Crystal	Symmetry	System	experiment	Method	Remark	Result
ordered In₀.₅Al₀.₅N	No. 160	-	-	PBE	-	lowest optical-branch frequency at the BZ center (negative for an imaginary mode) 140.8 cm^-1
CsNa2CuSe2	P4mm	on the lattice of CsNa2CuTe2	-	HSEsol	-	theoretical band gap 1.32 eV
ScAl₂B₃N₆	No. 38	lattice fixed to that of GaAl₂B₃N₆	-	LDA	doubtful	hole effective mass (harmonic mean over directions) 1.653 m0
AlN (aluminum nitride)	-	under 5 GPa	AlN (P63mc) at ambient pressure: electronic permittivity 4.6, refractive index 2.2	PBEsol	-	lowest optical-branch frequency at the BZ center (negative for an imaginary mode) 234.1 cm^-1; one-third of the trace of the high-frequency dielectric tensor 4.537; direction-averaged n(0) 2.130; Δn (n_e − n_o) 0.054
Y₂BAlN₄	No. 25	-	-	PET-OMAD-S (machine-learned potential)	without LO-TO splitting	maximum zone-center phonon frequency (no LO-TO splitting) 932 cm^-1
ScSb3Se3Te3	Cm	at 2 GPa	-	PBE	-	longest Sb bond length in the first coordination shell 3.547 Å; volumetric change -13.47 %
MnFe₃Ni₄	No. 10	+1.5% (001) biaxial strain	-	CHGNet 0.3.0 (machine-learned potential)	-	strain-induced change in total energy 2.840 meV atom⁻¹; average in-plane stress (tensile positive) 2.698 GPa
MoSSe	No. 156	biaxially strained by +1.5% in the (0001) plane, cell otherwise fixed	-	PBE+D3(BJ)	-	electron effective mass 0.60 m0